Q: What does r2SCAN meta-GGA give for WSi2N4 (P63/mmc)?
A: The V/N is 10.5 Å3/atom.

Q: What does DFT (PBEsol) give for KAl(SO4)2 (P-3m1) (compare: structure)?
A: The DFT energy gap at the PBEsol level is 5.69 eV.

Task: estimate the r2SCAN+rVV10 result for (NH$_{4}$)$_{2}$(Br$_{2}$)Br$_{2}$ (I4/mmm, #139).
Answer: ΔE$_{f}$ -0.50 eV/atom

Q: What does r2SCAN+rVV10 give for simple cubic Bi?
A: The ΔE$_{f}$ is 0.05 eV/atom.